Computed values

Crystal; Symmetry; System; Theory; Mean linear thermal expansion from 300 K to 1200 K in dynamics under a universal potential [10⁻⁶/K]
cubic nickel silicide NiSi2; Fm-3m; temperature: 1200; PET-MAD, by classical dynamics; 15.8
rhombohedral barium hafnium nitride BaHf6N9; R-3; temperature: 1200; PET-MAD, by classical dynamics; 9.6